Calculated properties

aqueous conversion of [Ni(H3SiO4)2(H2O)4] (octahedral, triplet, ligand bound by 1 O and 1 OH, protonated at O ×5 and coordinated O) to [Ni(H3SiO4)2(H2O)3] (square pyramidal, triplet, ligand bound by 2 O, protonated at O ×6), balanced by liquid water; ligand, in any protonation state: silicate by r²SCAN-D4/SMD//B3LYP-D4 with no outer waters (remark: not checked against measurements) => standard Gibbs free energy change at 25 °C 19.5 kJ/mol
aqueous conversion of [MoO2(PO4)(OH)(H2O)]²⁻ (distorted octahedral, singlet, ligand bound by 2 phosphoryl O) to [MoO3(HPO4)(H2O)]²⁻ (octahedral, singlet, ligand bound by 2 phosphoryl O, protonated at phosphoryl O), balanced by liquid water; ligand, in any protonation state: phosphate by ωB97M-V/SMD//B3LYP-D4 with no outer waters (remark: not checked against measurements) => standard Gibbs free energy change at 25 °C 3.4 kJ/mol
aqueous conversion of [Ni(C6H8N3O2)(H2O)3]⁺ (octahedral, triplet, ligand bound by 1 amine N, 1 carboxyl O and 1 ring N, protonated at ring N) to [Ni(C6H8N3O2)(H2O)4]⁺ (octahedral, triplet, ligand bound by 1 amine N and 1 ring N, protonated at ring N), balanced by liquid water; ligand, in any protonation state: L-histidinate by PBE0-D3(BJ)/SMD//B3LYP-D4 with no outer waters (remark: not checked against measurements) => standard Gibbs free energy change at 25 °C 18.9 kJ/mol
aqueous conversion of [CeF4(H2O)4] (dodecahedral, singlet) to [CeF4(H2O)2] (octahedral, singlet), balanced by liquid water by ωB97M-V/SMD//B3LYP-D4 with 12 explicit outer waters and a learned potential's vibrations (remark: not checked against measurements; unsure by about 10 kJ/mol) => standard Gibbs free energy change at 25 °C 36.0 kJ/mol
the aqueous conversion of [Bi(C2H5O7P2)(OH)(H2O)4]⁻ (distorted pentagonal bipyramidal, singlet, ligand bound by 2 phosphoryl O, protonated at alcohol O and phosphoryl O) to [Bi(C2H4O7P2)(H2O)2]⁻ (square pyramidal, singlet, ligand bound by 1 alcohol O and 2 phosphoryl O, protonated at phosphoryl O), balanced by liquid water; ligand, in any protonation state: 1-hydroxyethane-1,1-diphosphonate by PBE0-D3(BJ)/SMD//B3LYP-D4 with no outer waters (remark: not checked against measurements) => standard Gibbs free energy change at 25 °C -21.3 kJ/mol
aqueous conversion of [Cu(C3H4N2)2]⁺ (linear, singlet, ligand bound by 2 ring N, protonated at ring N ×2) to [Cu(C3H4N2)2(H2O)]⁺ (T-shaped, singlet, ligand bound by 2 ring N, protonated at ring N ×2), balanced by liquid water; ligand, in any protonation state: imidazole by LC-ωPBE-D3(BJ)/SMD//B3LYP-D4 with no outer waters (remark: not checked against measurements) => standard Gibbs free energy change at 25 °C 14.1 kJ/mol
aqueous conversion of [Ni(NH3)4(H2O)2]²⁺ (octahedral, triplet) to [Ni(NH3)4]²⁺ (square planar, singlet), balanced by liquid water by PBE0-D3(BJ)/SMD//B3LYP-D4 with no outer waters (remark: not checked against measurements) => standard Gibbs free energy change at 25 °C 46.5 kJ/mol
aqueous conversion of [Co(HO2)(OH)(H2O)4] (octahedral, quartet, ligand bound by 1 O, protonated at O) to [Co(H2O2)(OH)2(H2O)2] (trigonal bipyramidal, quartet, ligand bound by 1 OH, protonated at O and coordinated O), balanced by liquid water; ligand, in any protonation state: peroxide by ωB97M-V/SMD//B3LYP-D4 with no outer waters (remark: not checked against measurements) => standard Gibbs free energy change at 25 °C 6.1 kJ/mol
aqueous conversion of [MoO2(HPO4)(OH)(H2O)2]⁻ (distorted octahedral, singlet, ligand bound by 1 phosphoryl O, protonated at phosphoryl O) to [MoO2(HPO4)(OH)(H2O)]⁻ (octahedral, singlet, ligand bound by 2 phosphoryl O, protonated at phosphoryl O), balanced by liquid water; ligand, in any protonation state: phosphate by PBE0-D3(BJ)/SMD//B3LYP-D4 with no outer waters (remark: not checked against measurements) => standard Gibbs free energy change at 25 °C -4.5 kJ/mol
the aqueous conversion of [Zn(C3H4N2)(OH)(H2O)3]⁺ (trigonal bipyramidal, singlet, ligand bound by 1 ring N, protonated at ring N) to [Zn(C3H3N2)(H2O)5]⁺ (octahedral, singlet, ligand bound by 1 ring N), balanced by liquid water; ligand, in any protonation state: pyrazole by ωB97M-V/SMD//B3LYP-D4 with 12 explicit outer waters and a learned potential's vibrations (remark: not checked against measurements; unsure by about 10 kJ/mol) => standard Gibbs free energy change at 25 °C 15.0 kJ/mol
the aqueous conversion of [WO(H2PO4)2(OH)2(H2O)] (octahedral, singlet, ligand bound by 2 phosphoryl O, protonated at phosphoryl O ×4) to [WO2(H2PO4)(H3PO4)(OH)(H2O)] (octahedral, singlet, ligand bound by 2 phosphoryl O, protonated at phosphoryl O ×5), balanced by liquid water; ligand, in any protonation state: phosphate by ωB97M-V/SMD//B3LYP-D4 with 12 explicit outer waters and a learned potential's vibrations (remark: not checked against measurements; unsure by about 10 kJ/mol) => standard Gibbs free energy change at 25 °C 13.0 kJ/mol
aqueous conversion of [Cu(H2PO4)(H2O)5]⁺ (octahedral, doublet, ligand bound by 1 phosphoryl O, protonated at phosphoryl O ×2) to [Cu(H2PO4)(H2O)4]⁺ (square pyramidal, doublet, ligand bound by 1 phosphoryl O, protonated at phosphoryl O ×2), balanced by liquid water; ligand, in any protonation state: phosphate by LC-ωPBE-D3(BJ)/SMD//B3LYP-D4 with no outer waters (remark: not checked against measurements) => standard Gibbs free energy change at 25 °C -6.8 kJ/mol
aqueous conversion of [Ga(SO3)(H2O)5]⁺ (octahedral, singlet, ligand bound by 1 O) to [Ga(SO3)(H2O)4]⁺ (octahedral, singlet, ligand bound by 2 O), balanced by liquid water; ligand, in any protonation state: sulfite by ωB97M-V/SMD//B3LYP-D4 with no outer waters (remark: not checked against measurements) => standard Gibbs free energy change at 25 °C 3.2 kJ/mol
aqueous conversion of [Zn(C6H5O3)(H2O)4]⁺ (octahedral, singlet, ligand bound by 1 carbonyl O and 1 phenolic O) to [Zn(C6H5O3)(H2O)2]⁺ (tetrahedral, singlet, ligand bound by 1 carbonyl O and 1 phenolic O), balanced by liquid water; ligand, in any protonation state: maltolate by r²SCAN-D4/SMD//B3LYP-D4 with no outer waters (remark: not checked against measurements) => standard Gibbs free energy change at 25 °C 26.9 kJ/mol
aqueous conversion of [CaF(H2O)7]⁺ (dodecahedral, singlet) to [CaF(H2O)6]⁺ (pentagonal bipyramidal, singlet), balanced by liquid water by LC-ωPBE-D3(BJ)/SMD//B3LYP-D4 with no outer waters (remark: not checked against measurements) => standard Gibbs free energy change at 25 °C -7.6 kJ/mol
aqueous conversion of [In(C2H6O7P2)(OH)(H2O)3] (octahedral, singlet, ligand bound by 2 phosphoryl O, protonated at alcohol O and phosphoryl O ×2) to [In(C2H5O7P2)(H2O)4] (pentagonal bipyramidal, singlet, ligand bound by 3 phosphoryl O, protonated at alcohol O and phosphoryl O), balanced by liquid water; ligand, in any protonation state: 1-hydroxyethane-1,1-diphosphonate by ωB97M-V/SMD//B3LYP-D4 with no outer waters (remark: not checked against measurements) => standard Gibbs free energy change at 25 °C 16.4 kJ/mol
aqueous conversion of [ScF2(H2O)4]⁺ (octahedral, singlet) to [ScF2(H2O)6]⁺ (dodecahedral, singlet), balanced by liquid water by r²SCAN-D4/SMD//B3LYP-D4 with no outer waters (remark: not checked against measurements) => standard Gibbs free energy change at 25 °C 26.6 kJ/mol
aqueous conversion of [Ga(C2H6O2)(H2O)4]³⁺ (octahedral, singlet, ligand bound by 2 alcohol OH, protonated at coordinated alcohol O ×2) to [Ga(C2H6O2)(H2O)5]³⁺ (octahedral, singlet, ligand bound by 1 alcohol OH, protonated at alcohol O and coordinated alcohol O), balanced by liquid water; ligand, in any protonation state: ethylene glycol by ωB97M-V/SMD//B3LYP-D4 with no outer waters (remark: not checked against measurements) => standard Gibbs free energy change at 25 °C -6.5 kJ/mol
aqueous conversion of [CdCl(OH)(H2O)3] (distorted trigonal bipyramidal, singlet) to [CdCl(OH)(H2O)] (T-shaped, singlet), balanced by liquid water by ωB97M-V/SMD//B3LYP-D4 with no outer waters (remark: not checked against measurements) => standard Gibbs free energy change at 25 °C 8.0 kJ/mol
aqueous conversion of [WO3(H2SiO4)]²⁻ (distorted trigonal bipyramidal, singlet, ligand bound by 2 O, protonated at O ×2) to [WO2(H3SiO4)(OH)3]²⁻ (octahedral, singlet, ligand bound by 1 O, protonated at O ×3), balanced by liquid water; ligand, in any protonation state: silicate by PBE0-D3(BJ)/SMD//B3LYP-D4 with no outer waters (remark: not checked against measurements) => standard Gibbs free energy change at 25 °C 13.8 kJ/mol
aqueous conversion of [Zr(NO3)(OH)(H2O)5]²⁺ (dodecahedral, singlet, ligand bound by 2 O) to [Zr(NO3)(OH)(H2O)6]²⁺ (dodecahedral, singlet, ligand bound by 1 O), balanced by liquid water; ligand, in any protonation state: nitrate by LC-ωPBE-D3(BJ)/SMD//B3LYP-D4 with no outer waters (remark: not checked against measurements) => standard Gibbs free energy change at 25 °C 17.6 kJ/mol
aqueous conversion of [Zr(C2H2O3)(OH)2(H2O)3] (distorted pentagonal bipyramidal, singlet, ligand bound by 1 alcohol O and 1 carboxyl O) to [Zr(C2H3O3)(OH)3(H2O)] (octahedral, singlet, ligand bound by 1 alcohol OH and 1 carboxyl O, protonated at coordinated alcohol O), balanced by liquid water; ligand, in any protonation state: glycolate by r²SCAN-D4/SMD//B3LYP-D4 with no outer waters (remark: not checked against measurements) => standard Gibbs free energy change at 25 °C -7.9 kJ/mol
aqueous conversion of [Cd(OH)2(H2O)3] (distorted square pyramidal, singlet) to [Cd(OH)2(H2O)2] (seesaw, singlet), balanced by liquid water by ωB97M-V/SMD//B3LYP-D4 with no outer waters (remark: not checked against measurements) => standard Gibbs free energy change at 25 °C -2.9 kJ/mol
aqueous conversion of [Fe(NH3)5(H2O)]²⁺ (octahedral, quintet) to [Fe(NH3)5(H2O)]²⁺ (octahedral, singlet) by PBE0-D3(BJ)/SMD//B3LYP-D4 with no outer waters (remark: not checked against measurements) => standard Gibbs free energy change at 25 °C 95.1 kJ/mol